Calculated properties

Cs2BaNpO5 in Immm | r²SCAN+U | largest on-site spin moment (sphere-integrated) 1.04 μ_B
EuAl₂As₂O₇ in R32, Mössbauer signal from 151Eu nuclei | DFT-r2SCAN | isomeric shift of Eu referred to EuF₃ -14.6 mm/s | Eu quadrupole coupling constant -7.60 mm/s | electric field gradient Vzz at Eu -6.05 ×10²¹ V/m² | quadrupole asymmetry parameter for europium 0.00
SrGeWO₆ in P312 | DFT-r2SCAN | electron occupation of the 4s subshell per germanium atom 0.6 | Ge 4s-band center vs. VBM (occupied states) -6.68 eV | electron occupation of the 4p subshell per germanium atom 0.9 | Ge 4p-band center vs. VBM (occupied states) -4.09 eV | electron occupation of the 5d subshell per tungsten atom 3.0 | W 5d-band center vs. VBM (occupied states) -3.77 eV
inverse spinel nickel thioindate in Imma | DFT-r2SCAN | electron occupation of the 3d subshell per nickel atom 8.5 | Ni 3d-band center vs. VBM (occupied states) -2.22 eV | electron occupation of the 5s subshell per indium atom 0.9 | In 5s-band center vs. VBM (occupied states) -6.50 eV | electron occupation of the 5p subshell per indium atom 1.5 | electron occupation of the 3p subshell per sulfur atom 4.7
NbV₆W in Amm2 | DFT-r2SCAN | Fermi-level density of states g(EF) in the presence of SOC 1.28 per eV per atom | cohesive energy including spin-orbit coupling 5.21 eV/atom
LaSc3S6 in P21/m | DFT-r2SCAN | calculated minimum vertical gap between the valence and conduction bands 0.97 eV
Sc₃AsTe₂ in C2/m | DFT-r2SCAN | electric field gradient Vzz at As 0.20 ×10²¹ V/m² | quadrupole asymmetry parameter for arsenic 0.59 | As quadrupolar coupling constant CQ (absolute value) 1.47 MHz | frequency of the uppermost As NQR line 0.778 MHz
Y5RuAu4 in P4/mmm | DFT-r2SCAN | reflectance dip wavelength 410 nm | reflectivity at the dip wavelength 30 %
C₁₅H₁₉ClO₃ in P1̄ | r²SCAN+rVV10 | average Bader charge of C 0.20 e | average Bader charge of H 0.04 e | average Bader charge of O -1.19 e | average Bader charge of Cl -0.23 e
HfTiMnRu in F-43m | DFT-r2SCAN | DOS at EF 0.69 per eV per atom
Li3Ba2NbN4 in C2/c | DFT-r2SCAN | density ρ 4.79 g/cm3
ScNiIn₂ in I4/mmm | DFT-r2SCAN | intraband plasma frequency 4.56 eV | √⟨v_F²⟩ 4.81 ×10⁵ m/s | bulk resistivity × electron mean free path 12.3 ×10⁻¹⁶ Ω m² | ωp,min 4.46 eV | maximum plasma frequency 4.76 eV | resistivity–mean free path product along the best axis 12.3 ×10⁻¹⁶ Ω m²